Computed values

gallium monoselenide, two-dimensional structure by PBEsol → average two-dimensional elastic modulus E2D 71.19 N/m
HfSSe, two-dimensional structure by PET-MAD-S 1.6 (machine-learned potential) → average two-dimensional elastic modulus E2D 68.82 N/m
ordered Sn₀.₅Ge₀.₅Se₂, two-dimensional structure by WC → average two-dimensional elastic modulus E2D 63.65 N/m
germanium(II) telluride, two-dimensional structure by PW91 → average two-dimensional elastic modulus E2D 40.89 N/m